Computed values

According to r2SCAN+rVV10, CaSb<sub>2</sub>F<sub>12</sub> (P-1, no. 2) has an energy above hull (E<sub>hull</sub>) of 0.0 meV atom⁻¹, a crystal binding energy relative to isolated atoms of 4.11 eV atom⁻¹, a theoretical density of 3.99 g/cc and a formation energy with SOC of -2.876 eV atom⁻¹.
At the r2SCAN level, Ca<sub>2</sub>GaIrO<sub>6</sub> (P2<sub>1</sub>/c, no. 14) shows a Ca root mean square displacement (1D RMSD) at 0 K of 0.048 Å, a Ga root mean square displacement (1D RMSD) at 0 K of 0.036 Å, an Ir root mean square displacement (1D RMSD) at 0 K of 0.025 Å and an O root mean square displacement (1D RMSD) at 0 K of 0.056 Å.
According to r2SCAN, chalcopyrite GaAlAs2 (I-42d) (remark: signs depend on the cell's orientation) has an electronic contribution to the Pockels coefficient r<sub>63</sub> of -2.32 pm/V and an electronic contribution to the Pockels coefficient r<sub>41</sub> of -2.32 pm/V.
At the r2SCAN level, ordered W<sub>0.5</sub>Mo<sub>0.5</sub> (Cmmm, no. 65) shows a temperature coefficient of resistivity at 300 K of 0.38 % per K, a 77 K resistivity of 0.62 micro-ohm cm, a ρ<sub>wire</sub> (8 nm, 300 K, best of three axes) of 14 micro-ohm cm, a current-weighted average electron MFP ⟨ℓ⟩ at 300 K of 16 nm, a Drude relaxation time at 300 K of 15 fs and an electronic thermal conductivity from the Wiedemann–Franz law at 300 K of 140 W/m-K.